Calculated properties

Compound	System	Functional	Remark	Adsorption energy of the reacted state relative to the gas-phase molecule (negative if exothermic) [eV]
F₂ on α-cristobalite SiO₂(101) with 4.9 Si-CH₃/nm²	coverage 0.61 per nm², reacted: split into CH3F (with CH3 from the surface, unbound) and F (on Si), 1 F-F bond opened	rev-vdW-DF2//r²SCAN+rVV10	not checked against measurements; other products may be lower	-6.13
B₂H₆ adsorbate on a clean bixbyite Y₂O₃(111) slab	coverage 0.52 per nm², reacted: split into BH4 (on Y) and BH2 (on O), 2 B-H bonds opened	HSE06-D3//r²SCAN+rVV10	not checked against measurements; other products may be lower	-2.92
F₂ adsorption complex on clean Ti(0001)	coverage 0.84 per nm², reacted: split into 2 × F (on Ti), 1 F-F bond opened	RPBE	the same calculation in r2SCAN+rVV10 missed its lab check; the slab's magnetism is unchecked	-10.30
SiHCl3 adsorbed on bare CoSi2(111), ending in a Si-Co-Si trilayer	coverage 0.91 per nm², reacted: split into SiCl2 (on Co and Si), H (on Si) and Cl (on Co and Si), 1 Si-H and 1 Si-Cl bonds opened	r²SCAN+rVV10	not checked against measurements; other products may be lower	-1.45
AlMe2Cl adsorbed on bare bixbyite In2O3(111)	coverage 0.56 per nm², reacted: split into AlCH3Cl (on O) and CH3 (on O), 1 Al-C bond opened	rev-vdW-DF2//r²SCAN+rVV10	not checked against measurements; electrons probably enter the slab's conduction band, so it's sensitive to the cell and method; counts from the monomer, though the vapour can be largely dimers; other products may be lower	-3.11
AlEt3 adsorbed on bare β-Ga2O3(010)	coverage 0.73 per nm², reacted: split into AlC4H10 (on Ga and O) and C2H5 (on Ga), 1 Al-C bond opened	rev-vdW-DF2//r²SCAN+rVV10	not checked against measurements; counts from the monomer, though the vapour can be largely dimers; the surface is metastable, as it has a lower form; other products may be lower	-4.70
OH adsorbed on TiN(111), with a full layer of O in the places of the next N, and H on one O in three	coverage 1.08 per nm², reacted: split into O (on Ti) and OH2 (with OH from the surface, unbound), 1 O-H bond opened	r²SCAN+rVV10	not checked against measurements; an idealized termination; other products may be lower	-3.80
CF on clean α-Al₂O₃(0001)	coverage 0.73 per nm², reacted: split into C (on Al and O) and F (on Al), 1 C-F bond opened	rev-vdW-DF2//r²SCAN+rVV10	not checked against measurements; other products may be lower	-2.74
ZnMe2 adsorbed on Si(100)-(2×1), with one H on each dimer atom	coverage 0.85 per nm², reacted: split into ZnCH3 (on Si) and CH3 (on Si), 1 Zn-C bond opened	rev-vdW-DF2//r²SCAN+rVV10	not checked against measurements; other products may be lower	-0.52
SiH2 adsorbed on bare W(110)	coverage 0.88 per nm², reacted: split into Si (on W) and 2 × H (on W), 2 Si-H bonds opened	rev-vdW-DF2	the same calculation in r2SCAN+rVV10 missed its lab check; other products may be lower	-5.05
GaN(0001) with OH on three of every four top Ga atoms and H₂O on the fourth, with adsorbed BCl₃	coverage 0.95 per nm², reacted: split into BOHCl2 (with OH from the surface, unbound) and Cl (on Ga), 1 B-Cl bond opened	r²SCAN+rVV10	not checked against measurements; the slab has an unscreened polarization field; the surface is metastable, as it has a lower form; other products may be lower	-1.91
Me2S2 adsorbed on bare Cu(111)	coverage 1.14 per nm², reacted: split into 2 × CH3S (on Cu), 1 S-S bond opened	vdW-DF2	the same calculation in r2SCAN+rVV10 missed its lab check; other products may be lower	-1.59